Simulation summary

LaAu3Zn9 (C2/m) / r²SCAN / L* value: 85 / a* (CIELAB colour): 0.00 / b* coordinate in CIELAB colour space: 4 / metric chroma C*ab: 4
MgAgAu (Cmcm) / r²SCAN / L* value: 91 / a* (CIELAB colour): -1 / b* coordinate in CIELAB colour space: 9 / metric chroma C*ab: 9
Sr2Rh2Ge (Fdd2) / r²SCAN / L* value: 73 / a* (CIELAB colour): 1 / b* coordinate in CIELAB colour space: 1 / metric chroma C*ab: 2
CoSnAs (P21/c) / r²SCAN / L* value: 79 / a* (CIELAB colour): 3 / b* coordinate in CIELAB colour space: -1 / metric chroma C*ab: 3